DFT results

r²SCAN run on Sc3CuO (Cmcm), (010) surface, ending in half a plane of Sc over 2 Sc finished: work function = 3.2 eV
HSE06 run on strontium zinc oxide (SrZnO2) (Pnma, No. 62), Zn interstitial finished: transition level above valence band (+2/0) = 3.11 eV, transition level below conduction band (+2/0) = 0.73 eV